Computed values

Q: What does transition-state theory on HSE06-D3(BJ)//r²SCAN+rVV10 give for the reaction O-H* + Si3H8 → O-SiH2(SiH3)* + SiH4 (first ligand exchange) on α-cristobalite SiO2(101) with 4.9 single silanols per nm² (1.63 nm² cell) (remark: r2SCAN+rVV10 missed its lab check on barriers)?
A: The log10 of the rate constant of crossing the barrier in s⁻¹ (from the adsorbed state, 300 °C) is -3.7 and the log10 of the rate constant of crossing the barrier in s⁻¹ (from the adsorbed state, 400 °C) is -1.5.